Calculated properties

According to harmonic transition-state theory on r²SCAN+rVV10//rev-vdW-DF2, the reaction Mo(PhEt)2* → Mo(cyclo[C(CHCH3)CHCHCHCHCH])(PhEt)* + H* on Mo(110) precovered with 4.6 CN per nm² (1.75 nm² cell, PhEt: ethylbenzene) (remark: the same calculation in rev-vdW-DF2 missed its lab check on clean surfaces' barriers) has a log10 of the forward rate constant in s⁻¹ at 200 °C of 9.1, a log10 of the forward rate constant in s⁻¹ at 300 °C of 9.8, a log10 of the forward rate constant in s⁻¹ at 400 °C of 10.2 and a log10 k_b (s⁻¹ per site, unit coverages) at 300 °C of 4.2. According to harmonic transition-state theory on optB88-vdW//rev-vdW-DF2, CH2C(C)C(CH3)CO* → CHC(C)C(CH3)CO* + H* on Ru(10-15) (remark: the same calculation in rev-vdW-DF2 missed its lab check on barriers; the barrier may be far too high, as the path may not begin at the reactant's lowest pose) has a log10 of the forward rate constant in s⁻¹ at 200 °C of 5.9, a log10 of the forward rate constant in s⁻¹ at 300 °C of 7.3, a log10 of the forward rate constant in s⁻¹ at 400 °C of 8.4 and a log10 k_b (s⁻¹ per site, unit coverages) at 300 °C of 6.5. According to harmonic transition-state theory on RPBE//rev-vdW-DF2, the elementary step cyclo[CCCH2CH2CCCH2CH]* + O* -> cyclo[CCCH2CHCCCHCH2]* + OH* on the Rh(211) surface has a 200 °C forward rate constant per site at unit coverages, log10(k/s⁻¹) of -1.5, a 300 °C forward rate constant per site at unit coverages, log10(k/s⁻¹) of 1.0, a 400 °C forward rate constant per site at unit coverages, log10(k/s⁻¹) of 2.9 and a log10 k_b (s⁻¹ per site, unit coverages) at 300 °C of 0.1. According to harmonic transition-state theory on RPBE//rev-vdW-DF2, the dissociation of adsorbed SiH2Cl2 into adsorbed SiHCl2 and H on the Si-terminated (111) surface of C54-phase TiSi2 with 8.8 preadsorbed Si atoms per nm² (slab cell with a surface area of 1.36 nm²) (remark: the reactant is unbound in this method, so this means little) has a log10 of the forward rate constant in s⁻¹ at 200 °C of 1.4, a log10 of the forward rate constant in s⁻¹ at 300 °C of 3.2 and a log10 of the forward rate constant in s⁻¹ at 400 °C of 4.5. At the harmonic transition-state theory on optB88-vdW//rev-vdW-DF2 level, *Ir(CH2CHCH2)(CO)3 + *O → *Ir(CH2CHCH2)(CO)2 + *CO2 on Ir(211) (remark: the same calculation in rev-vdW-DF2 missed its lab check on barriers; a lower path, on which other bonds change too, may exist; the barrier may be far too high, as the path may not begin at the reactant's lowest pose; only an estimate, as no saddle converged) shows a 200 °C forward rate constant per site at unit coverages, log10(k/s⁻¹) of -5.6, a 300 °C forward rate constant per site at unit coverages, log10(k/s⁻¹) of -2.4, a 400 °C forward rate constant per site at unit coverages, log10(k/s⁻¹) of -0.1 and a log10 k_b (s⁻¹ per site, unit coverages) at 300 °C of -13.2. According to harmonic transition-state theory on rev-vdW-DF2, the formation of Al(CH3CH(CH2)CH3)2* and (Cp)* from Al(CH3CH(CH2)CH3)2(Cp)* on CoAl(110) terminated by both Al and Co atoms (remark: this method missed its lab check on barriers; the barrier may be too low, as DFT didn't follow the whole path) has a log10 of the forward rate constant in s⁻¹ at 200 °C of 6.9, a log10 of the forward rate constant in s⁻¹ at 300 °C of 8.1, a log10 of the forward rate constant in s⁻¹ at 400 °C of 9.0, a log10 k_b (s⁻¹ per site, unit coverages) at 300 °C of 6.6 and a log10 of the reactive sticking coefficient at 300 °C of 0.0. According to harmonic transition-state theory on RPBE//rev-vdW-DF2, the reaction Mo((CH3)3CN)2(N(CH3)2)2(NH)* → Mo((CH3)3CN)2(N(CH3)2)(NH)* + N(CH3)2* on Mo/N-terminated β-Mo2N(001) has a log10 of the forward rate constant in s⁻¹ at 200 °C of 4.9, a log10 of the forward rate constant in s⁻¹ at 300 °C of 6.2 and a log10 of the forward rate constant in s⁻¹ at 400 °C of 7.1. At the harmonic transition-state theory on optB88-vdW//rev-vdW-DF2 level, C2H4* → CH2CH* + H* on Ni(111) (remark: the same calculation in rev-vdW-DF2 missed its lab check on barriers) shows a log10 of the forward rate constant in s⁻¹ at 200 °C of 7.2, a log10 of the forward rate constant in s⁻¹ at 300 °C of 8.3, a log10 of the forward rate constant in s⁻¹ at 400 °C of 9.0, a log10 k_b (s⁻¹ per site, unit coverages) at 300 °C of 8.3 and a log10 of the reactive sticking coefficient at 300 °C of -0.1.